First-principles data

formula  system  functional  remark  equilibrium trap charge state with E_F at E_v of Si [e]  stable charge state at the Si CBM [e]
an O vacancy near the interface of Hf0.5Zr0.5O2/SiO2 on Si(001)  2.8 Å into the amorphous Hf0.5Zr0.5O2 from interface 3, the second interface of SiO2 with Hf0.5Zr0.5O2, at a site bonded to 1 Hf + 3 Zr  HISS  one site in one model; shallow levels aren't counted; the defect moves or rebonds away from this site; a lower structure may be missing  2  0.00
SiO2 on Si(001) under 1.5% biaxial tension  Si dangling bond (backed by three Si, a model of the Pb1 centre) near the interface, distance from interface 1 into the Si: 1.1 Å  HSE  one site in one model; shallow levels aren't counted  1  0.00
Si(110) with a SiO2 interlayer beneath HfO2  Si dangling bond (backed by three Si, a centre of the Pb family) near the interface, in the silicon, 0.9 Å away from interface 1 with SiO2, top (110) face  HSE  one site in one model; shallow levels aren't counted  1  0.00
V_Si near the HfO2/Si(001) interface  on the Si side, 8.5 Å from interface 1 (HfO2 on the top (001) face of Si), site with 4 Si nearest neighbors  TASK  one site in one model; shallow levels aren't counted; the defect moves or rebonds away from this site  0.00  -2
nitrogen vacancy near the interface of silicon (001) with Si4O5N2  at a depth of 4.1 Å in amorphous Si4O5N2 from interface 1, 3-fold coordinated by Si  r²SCAN  one site in one model; shallow levels aren't counted; the defect moves or rebonds away from this site; includes a wider rearrangement of the stack  1  -1
a Si dangling bond (backed by two Si and one O) near the interface of Al2O3 on Si(001)  0.6 Å into the Si from interface 1, the upper (001) face of Si against Al2O3  r²SCAN  one site in one model; shallow levels aren't counted  1  -1
nitrogen vacancy near the interface of silicon (001) with Si2N2O  at a depth of 2.6 Å in amorphous Si2N2O from interface 2, 3-fold coordinated by Si  TASK  one site in one model; shallow levels aren't counted; the defect moves or rebonds away from this site; a lower state of another sort isn't counted  1  0.00
V_Si near the Si3N4/Si(001) interface  2.5 Å on the Si side of interface 2, site bonded to 4 Si atoms  TASK  one site in one model; shallow levels aren't counted; includes a wider rearrangement of the stack  0.00  -1